Calculated properties

LiAlTi2O6 (Pmm2) was studied in PBEsol, where its mean atomic volume equals 13.1 A^3/atom.